Calculated properties

When Na3BN2 [P21/c] is calculated with r²SCAN, the shortest N–neighbor distance in the first coordination shell is 1.347 Å and the longest N bond length in the first coordination shell is 1.348 Å. When Sc3In2AlN6 [C2/m] is calculated with GGA-PBEsol, the shortest N–neighbor distance in the first coordination shell is 2.131 Å and the longest N bond length in the first coordination shell is 2.381 Å.